Computed values

| Crystal | Space group | System | Theory | Remark | Result |
|---|---|---|---|---|---|
| gas-phase dissociative ionization e⁻ + ZnMe(NHMe) → Zn(NHMe) + CH3⁺ + 2 e⁻ | - | - | ωB97M-V//ωB97X-D3(BJ) | not checked against measurements | thermodynamic threshold energy at 0 K 13.02 eV |
| F adatom on a bare Al(111) slab | - | surface concentration 0.91E14 cm-2 | r²SCAN+rVV10 | - | length of the shortest adsorbate-to-surface F-Al bond 1.69 angstrom |
| monolayer HfSe<sub>2</sub> on monolayer ZrSe<sub>2</sub> (parallel, AbC BcA stacking) | - | site order bottom to top, uppercase = anion, coherently strained layers | optB86b-vdW | not checked against measurements | dipole potential step (upper vacuum relative to lower vacuum) 24.8 mV; interlayer shear mode (SM) frequency for rigid layers 9.0 cm^-1; interlayer breathing mode of rigid layers 28.6 cm^-1 |
| metallic silver | Fm-3m, cubic | defect pair of a substitutional Cu impurity and a single vacancy, at the energy minimum of the migration path | DFT-PBEsol | a rival form or path lies close; this method missed its lab check | one third of the trace of the isotropic elastic dipole tensor, Tr(P)/3 (positive if the defect expands the lattice) -7.5 eV |